Calculations on Y incorporated on the Al sublattice paired with an O-site vacancy (Y_Al–V_O) in corundum (Al₂O₃) (spin-polarized, total moment 0 μB at charge state +2 and 1 μB at charge state +1, not the lowest-energy structure but a metastable one at charge state +2) with DD-r2SCAN (remark: such values missed their lab check) yield a relaxation energy (charge +2, from the geometry of charge +1) of 1.46 eV, a Huang Rhys factor (charge +2, from the geometry of charge +1) of 22, an effective phonon energy (charge +2, along the +2/+1 configuration coordinate) of 57 meV, a relaxation energy (charge +1, from the geometry of charge +2) of 1.44 eV, a Huang Rhys factor (charge +1, from the geometry of charge +2) of 22 and an effective phonon energy (charge +1, along the +2/+1 configuration coordinate) of 58 meV. With TASK, we obtain for a Si dangling bond (backed by three O) with added S near the interface of SiO2 on Si0.75Ge0.25(110) strained to Si (depth in a-SiO₂ = 4.3 Å, relative to interface 2) (remark: one site in one model; shallow levels aren't counted; a lower structure may be missing) a stable charge across the gap of Si0.75Ge0.25 of -1 e. Calculations on the reaction Si-F + H2S → Si-SH + HF of one molecule with one Si-F bond in fluorosilicate glass (SiOF) with 7% F (modelled as Si36F8O68) (at one 1.58 Å bond picked as typical, with the attacked Si bonded to F at 1.58, O at 1.61, O at 1.61 and O at 1.61 Å, and the leaving F to 1 Si) with rev-vdW-DF2 on r2SCAN+rVV10 geometries (remark: not checked against measurements; the glass is a bond-switching model) yield an energy of the molecule beside the bond before it reacts (relative to the free gas and the empty glass) of 0.84 eV. With r2SCAN, we obtain for diffusion of the Al self-interstitial along the coincidence interface of NiAl(110) with O-terminated α-quartz SiO2(0001) (commensurate 15:8 interface supercell, rotated 30°, SiO₂ strained 2.9%/0.8%) (remark: this method missed its lab check; an idealized interface; the defect's lowest form includes an antisite, and might come apart) a migration barrier in the easiest direction minus the bulk's of 1.23 eV and a migration barrier in the easiest direction minus the bulk's, plus the segregation energy of -5.15 eV. Calculations on a freestanding (1̄11)-oriented monoclinic ZrO₂ (P21/c) thin film with a thickness of 6 cation layers (bare, 1 La_Zr + 1 F_O per 44 Å² cell, dopants in the second cation layer) with r2SCAN+rVV10 (remark: not checked against measurements) yield a mean effective coordination number of La of 6.7, a mean bond length of La of 2.370 Å, a mean Bader charge of La of 2.15 e, a mean number of cations bound to F of 3, a mean bond length of F of 2.270 Å and a mean Bader charge of F of -0.80 e. With optB88-vdW//rev-vdW-DF2, we obtain for the reaction Ru(Me-amd)2* → Ru(CH3NC(CH3)NCH2)(Me-amd)* + H* on Al/Ru-terminated RuAl(110) (Me-amd: N,N'-dimethylacetamidinate) (remark: the same calculation in rev-vdW-DF2 missed its lab check) an activation barrier from the adsorbed reactant of 0.70 eV. Calculations on an O atom (bonded to 3 In and 1 Zn; 3.29 Å from the defect) at an O vacancy with one H 2.5 Å away (charge -1; as H on metal; the missing O was bonded to 4 In; the metals nearest to the vacant site are In at 1.9 Å, In at 2.0 Å, In at 2.0 Å, In at 2.4 Å and In at 3.7 Å) in amorphous In-Ga-Zn oxide (In:Ga:Zn = 4:1:1) with r2SCAN (remark: not checked against measurements; a learned potential made the glass; the structure isn't a minimum in HSE06; it may ionize in a larger cell; metals trap two of the electrons, and in HSE06 such forms are almost never as stable as charge +1; includes a lasting rearrangement of the glass; without the cell's charged background, about 0.2 eV higher per unit of positive charge; with the core hole its sign may differ) yield an initial-state O 1s binding-energy shift (relative to its element's mean in the defect-free film) of 0.46 eV and an initial-state O 1s binding-energy shift (relative to the same atom without the defect) of 0.07 eV. With r2SCAN, we obtain for cubic CuPd [Pm3̄m] (stretched along [111], otherwise unconstrained) (remark: past the first instability in r2SCAN) a strain energy (at 25% tensile strain) of 252.6 meV/atom. With transition-state theory with Eckart tunneling on ωB97M-V//ωB97X-D3(BJ), we obtain for the reaction Ta(CH₃O)₅(g) + Si₂H₆(g) → Ta(CH₃O)₄(SiH₃)(g) + SiH₃OCH₃(g) (remark: not checked against measurements) a log10 of the reaction probability per collision (100 °C, high-pressure limit) of -17.5, a log10 of the reaction probability per collision (200 °C, high-pressure limit) of -15.2, a log10 of the reaction probability per collision (300 °C, high-pressure limit) of -13.7 and a log10 of the reaction probability per collision (400 °C, high-pressure limit) of -12.6. With r2SCAN on HSE06 geometries, we obtain for Si incorporated on the B sublattice paired with Si incorporated on the B sublattice (Si_B–Si_B) in cubic BN (charge +1, spin 1/2, about C2v symmetry, nucleus: N with 4 B at 1.57 to 1.58 Å, 2.93 Å from the atom with the most spin) a quadrupole coupling eQVzz/h of ¹⁴N of 0.43 MHz and a net spin on the atom (in its Voronoi cell) of 0.018 electrons. With transition-state theory on ωB97M-V//r2SCAN+rVV10, we obtain for the etch step (*O)2SiF2 + Cl(g) → (*O)SiClF2 + *O• (Cl• breaking the Si-O back bond, from the Si side; once the site has reacted with 1 HF) on amorphous SiO₂ with 4.1×10¹⁴ F atoms/cm² (1.45 nm² cell, Si site starting with 1.56 and 1.57 Å bonds to F and 1.60 and 1.60 Å bonds to O) (remark: r2SCAN+rVV10 missed its lab check on barriers; one patch of a glass that a learned potential made; one site of one small amorphous model; semilocal DFT tends to lower or remove radicals' barriers; the surface is metastable, as it has a lower form) a log10 of the rate constant of crossing the barrier in s⁻¹ (from the adsorbed state, 25 °C) of -13.8, a log10 of the rate constant of crossing the barrier in s⁻¹ (from the adsorbed state, 250 °C) of -2.9 and a log10 of the rate constant of crossing the barrier in s⁻¹ (from the adsorbed state, 600 °C) of 3.0. Calculations on an O atom (bonded to 2 In and 1 Ga; 3.57 Å from the defect) at interstitial H (charge -1; as H on metal; nearest metals Ga at 1.6 Å, Ga at 2.9 Å, In at 3.0 Å, Zn at 3.5 Å and Ga at 3.5 Å) in amorphous In-Ga-Zn oxide (In:Ga:Zn = 3:2:1) with r2SCAN (remark: not checked against measurements; a learned potential made the glass; usually not the lowest form at this charge; without the cell's charged background, about 0.2 eV higher per unit of positive charge; with the core hole its sign may differ) yield an initial-state O 1s binding-energy shift (relative to its element's mean in the defect-free film) of -0.21 eV and an initial-state O 1s binding-energy shift (relative to the same atom without the defect) of -0.10 eV.